First-principles data

DFT (r2SCAN) run on SnMnSb₂O₈ (Cmmm) finished: E_form = -1.71 eV/atom